Sr2N2Cl (space group C2/c), (010) surface, 6.1 Å film; DFT (r2SCAN); workfunction 1.53 eV